Simulation summary

Formula, Space group, Theory, Density [g/cm^3], Average distance from each atom to its closest neighbor [Å], Unit-cell parameter a [Å], Length of lattice vector c [Å], Average distance between S and its 3 nearest neighbours [Å]
HfVS4, P-3m1, rVV10, 4.853, 2.485, 3.510, 11.47, 2.485